Simulation summary

gaseous WF5(SMe)⁺, doublet, cation of: pentafluoro(methanethiolato)tungsten; ωB97X-D3(BJ); max. bond angle F-W-S 180 °